{"formula": "niobium vanadium sulfide (NbVS5)", "sg": "P21/m", "case": "2D sheet, 1 layer", "xc": "PBEsol+DMFT", "calculated band gap [eV]": 0.00}